DFT results

formula	symmetry	system	theory	ΔH_f [eV atom⁻¹]	lab value
LiTbO2	C2/m	-	r2SCAN	-3.12	-
titanium(IV) oxide (TiO₂)	No. 5	-	r2SCAN	-3.22	TiO2 (phase not stated): formation enthalpy -944.7 kJ/mol (298 K)
LiFeZnP2	Pccm	-	r2SCAN	-0.36	-
TlAlTe2	I4/mcm	-	r2SCAN+rVV10	-0.55	-
cesium rubidium aluminum chloride Cs₂RbAlCl₆	No. 12	NM calculation	r2SCAN+rVV10	-2.20	-
thallium iron bromide TlFeBr₃	No. 62	-	r2SCAN+U+rVV10	-0.91	-
CePt₂B₂C	No. 139	-	r2SCAN	-0.72	-
SnBrCl	No. 38	-	optB86b-vdW	-0.98	-
hafnium oxysulfide (HfOS)	No. 156	-	r2SCAN+D4	-2.63	-
rubidium manganese chloride Rb₂MnCl₆	No. 225	-	r2SCAN	-1.75	-
caesium aluminium molybdate (CsAlMo₂O₈)	No. 164	-	r2SCAN+U	-2.36	-
sodium titanium fluoride NaTiF₄	No. 14	-	r2SCAN+U	-3.50	-
sodium mercury vanadium oxide NaHgVO₄	No. 63	-	r2SCAN	-1.90	-
Ni₂MnGeO₆	No. 12	-	r2SCAN+rVV10	-1.55	-
NaLiSiO₃	No. 4	-	r2SCAN	-2.64	-
VCl₂·2H₂O	No. 4	-	r2SCAN+rVV10	-1.31	-